First-principles data

According to rev-vdW-DF2, a cluster of 5 antimony atoms on an octahedrally coordinated (1T) PtSe$_2$ monolayer (lowest-energy geometry found, no chemical reaction with the support) (remark: the same calculation in r2SCAN+rVV10 missed its lab check; the intact adatom is only metastable) has a cluster binding energy per atom vs. separated adatoms on the surface (positive = bound) of 1.67 eV and an E_(N−1) + E$_1$ − E$_N$ (adsorbed clusters and isolated adatom) of 1.36 eV.
According to r2SCAN on r2SCAN+rVV10 geometries, the adsorbed product of the step SiH3* → SiH2* + H* (earlier: SiH3(NiPr2) dissociates at its bond to NiPr2) on bare anatase TiO2(101) (coverage 0.86 per nm²) (remark: the product may have lower forms) has an adsorbate-induced vacuum level shift relative to the adsorbate-free surface of -0.56 eV.
At the HSE06 on r2SCAN geometries level, an O atom (bonded to 1 In and 2 Ga; 2.55 Å from the defect) at interstitial H (charge -1; as H on metal; nearest metals Ga at 1.5 Å, Ga at 2.3 Å, Ga at 2.9 Å, Ga at 3.3 Å and In at 3.4 Å) in a-In-Ga-O (cation ratio In:Ga = 1:5) (remark: such values missed their lab check; a learned potential made the glass; usually not the lowest form at this charge) shows an oxygen-17 quadrupolar coupling C_Q of 5.08 MHz.
At the r2SCAN on r2SCAN+rVV10 geometries level, a surface O atom (bonded to 3 Hf, and to Hf of the adsorbate; 1.1 Å below the adsorbate-free surface's top heavy atom) beside intact adsorbed Hf(OtBu)4 on ($\bar{1}$11)-oriented monoclinic HfO$_2$ after surface hydroxylation (2.3 × 10¹⁴ terminal and 2.3 × 10¹⁴ bridging OH groups/cm²) (at a coverage of 0.57/nm²) shows a Bader charge on O in the ground state of -1.36 e and a Q$_{Bader}$ of O (final state, incl. core-hole charge) of -0.82 e.
At the rev-vdW-DF2 level, the reaction Al(C2H5)(acac)* → Al(C2H5)* + acac* on Al/Cu-terminated η2-CuAl(001) (axes b < c < a) (acac: acetylacetonate) (remark: this method puts whole depositions too far uphill) shows a Δ$_r$E for separately adsorbed species of 1.20 eV.
According to DFT-r2SCAN, substitutionally Ta-doped MgZnO$_2$ (Pmc21, 6.25% of Mg sites, 1.3×10²¹ cm⁻³) (ordered alloy, periodic array of neutral dopants, at the undoped r2SCAN lattice, site symmetry 1, no spin-orbit coupling) (remark: the same calculation in HSE06 missed its lab check; another form is close in energy, and other methods may prefer it) has a calculated energy gap change of the dopant-free host with an equal number of excess electrons in a homogeneous neutralizing background of -0.030 eV, an optical gap widening in a charged cell of the undoped host with as many extra electrons and a uniform positive background of 1.085 eV, a Drude effective mass of the pure host with as many conduction electrons on a homogeneous positive background of 0.505 m₀ and a bare plasma energy of the jellium-doped host at the same electron density of 1.90 eV.
According to DFT-PBEsol, randomly placed Ta atoms on Rh sites in Rh (space group Fm-3m) (12.0 per 100 lattice sites) has a mass per unit volume of 13.4 g/cm3 and a relative volume difference from the pristine crystal with the same number of sites (uncertain by 0.5 percentage points or more) of 3.2 %.
According to ωB97M-V//ωB97X-D3(BJ), an intermediate formed when ZrHCl$_3$ undergoes gas-phase ligand exchange with BH$_3$ to yield ZrH$_2$Cl$_2$ and BH$_2$Cl (total spin 0, having both the existing and the new bonds) (remark: not checked against measurements) has a H − H(separated reactants) at 298 K of -86.2 kJ mol⁻¹.
According to DFT-r2SCAN, rhodium aluminide (RhAl) (space group Pm$\bar{3}$m) (pure shear stress on the (110) plane in the [001] direction) has an effective elastic constant of the slowest sound wave at shear strain γ = 14% of 57.7 GPa.
According to RPBE-D3(0) on r2SCAN+rVV10 geometries, a single N atom on free-standing monolayer 1H-MoS$_2$ with O substituting one S in the top layer (remark: barely checked against measurements) has a binding energy E$_b$ at the lowest-energy site (with respect to the isolated atom, positive for binding) of 1.39 eV.
At the DFT-PBEsol level, C atoms dispersed at random in the lattice interstices of nickel monoaluminide (NiAl) (space group Pm$\bar{3}$m) (11.8 per 100 host lattice sites, initially placed at the site picked by a machine-learned interatomic potential) (remark: the interstitials may not be on their most stable site; many interstitials left their starting site; a cell changed shape, which a film might not allow) shows a change in energy per interstitial if begun instead on the site that a DFT search chose of -0.02 eV.
At the DFT-PBEsol level, manganese interstitial migration in aluminum arsenide (AlAs) (path: the lowest for long-range travel, charge +2) (remark: not checked against measurements) shows a barrier height for migration of 0.86 eV, a pressure derivative of the migration barrier, dE_m/dP of 4.3 Å3, a ∂E$_m$/∂ε$_{biax}$ in the (001) plane, tensile strain positive of -19 meV/%, a lower limit over orientations of the slope of hopping barrier versus tensile strain, uniaxial loading along [110] of -15 meV/% and a max. dE_m/dε over orientations (uniaxial stress ∥ [110], tensile ε > 0) of -4 meV/%.
At the BEEF-vdW on rescaled rev-vdW-DF2 geometries level, substitutional Rh at a lattice site 3.9 Å below the stepped Ru(10$\bar{1}$5) surface (remark: the same calculation in rev-vdW-DF2 missed its lab check on pure metals) shows a formation energy of substitutional Rh on the Ru site (referenced to the elemental solids) of 0.00 eV.
According to DFT-HSE06, a V_O–2H complex near the a-Al$_2$O$_3$/β-Ga$_2$O$_3$($\bar{2}$01) interface (depth 3.3 Å in β-Ga$_2$O$_3$ (from interface 1)) (remark: one site in one model; one charge is only metastable; the passivant doesn't stay bonded at the defect; includes a wider rearrangement of the stack; its depth differs with its charge; this method missed its lab check) has a charge transition level (CTL) +3/+2 with the β-Ga$_2$O$_3$ VBM set to zero of -0.28 eV.
At the DFT-r2SCAN level, one extra Sn atom in phosphosilicate glass whose P:Si atomic ratio is 1:8 (net charge +1, Fermi energy at midgap, cell average over ground-state sites) (remark: not checked against measurements; the glass is a bond-switching model) shows a solution energy with bulk tin as the reference state of 1.91 eV and a formation energy with μ_Sn set to the energy of an isolated Sn atom of -1.22 eV.
At the DD-PBE0 on HSE06 geometries level, a chromium-on-gallium substitution in gallium(III) arsenide (GaAs) (charge -1, spin 2, about Cs symmetry, nucleus: Ga with 4 As at 2.41 to 2.46 Å, 4.07 Å from the atom with the most spin) shows a net unpaired spin inside the atomic Voronoi polyhedron of 0.020 electrons.
At the DFT-PBEsol level, a single V adatom on Ir(111) (remark: the same calculation in r2SCAN+rVV10 missed its lab check on barriers) shows a hopping diffusion barrier E$_{hop}$ along the lowest-barrier direction of 0.526 eV.
According to LAK on r2SCAN geometries, an O atom (neighbours Zn at 2.03 Å (which has 4 O), In at 2.14 Å (5 O), In at 2.25 Å (6 O), In at 2.29 Å (6 O); 2.67 Å from the defect) at an O vacancy (charge 0; the missing O was bonded to 3 In and 1 Zn; nearest metals In at 1.7 Å, In at 2.2 Å, Zn at 2.3 Å, In at 2.7 Å and Zn at 3.4 Å) in a-In-Zn-O (cation ratio In:Zn = 2:1) (remark: such values missed their lab check; a learned potential made the glass; it may ionize in a larger cell) has an oxygen-17 quadrupolar coupling C_Q of 2.23 MHz and a η$_Q$ of 0.49.
At the r2SCAN+rVV10 level, a C atom (in C2H5Zn; bonded to 3 H and C) of reacted ZnEt2 (split into C2H5Zn (on O) and C2H5 (on Al)) on bare a-Al$_2$O$_3$ (at a coverage of 0.90/nm²) (remark: one small patch, and a learned potential made the glass; other products may be lower) shows a smallest bonded C–H distance of 1.09 Å, a max. C-H bond distance of 1.10 Å, an interatomic distance between bonded C atoms of 1.54 Å and a height above the topmost non-hydrogen atom of the adsorbate-free surface of 2.0 Å.
At the rev-vdW-DF2 level, atomic H adsorbed on Ni/Si-terminated NiSi(111) precovered with 1.3 (EtCp) per nm² (cell cross-section 1.54 nm^2) shows a net Bader charge of the adsorbate of -0.64 e, an adsorption-induced work function change of 0.04 eV and a largest harmonic frequency of the adsorbed species of 2011 cm^-1.
At the DFT-HSE06 level, an iridium-on-titanium substitution in tetragonal STO (total magnetization (μB): 2 for q = +1, 1 for q = 0) (remark: depends on the cell's size; may include a distortion of the host itself) shows a (0/+) thermodynamic transition level above the valence band edge of 1.64 eV and a donor ionization energy (0/+) of 1.71 eV.
At the HSE06-D3(BJ)//r2SCAN+rVV10 level, the reaction B(CH3)3(g) → B(CH3)2* + CH3* (dissociative adsorption) at two neighbouring top atoms (bare C and bare C) on otherwise H-terminated 4H-SiC(000$\bar{1}$) (periodic surface cell, 0.98 nm²) (remark: not checked against measurements) shows a reaction energy ΔE, separated reactants → product of -3.88 eV.
At the r2SCAN+rVV10 level, a single Pd adatom on clean RuAl(110) (remark: this method missed its lab check on barriers; the program warned about an electronic state; the slab's magnetism may be an artefact) shows a hopping diffusion barrier E$_{hop}$ along the lowest-barrier direction of 0.503 eV.
According to optB88-vdW//rev-vdW-DF2, the dissociation of adsorbed CH$_2$CHCH$_2$ into adsorbed CH$_2$CHCH and H on Al/Ir-terminated IrAl(110) with 3.9 preadsorbed Al atoms per nm² (cell cross-section 1.02 nm^2) (remark: the same calculation in rev-vdW-DF2 missed its lab check on clean surfaces' barriers; the barrier may be too high, as the path starts above the reactants' lowest state) has an activation energy from the adsorbed reactant of 1.12 eV, a transition-state energy relative to the separately adsorbed products of 1.40 eV and a coverage-induced shift of the transition-state energy from its clean-surface value, both relative to the gas phase of -0.32 eV.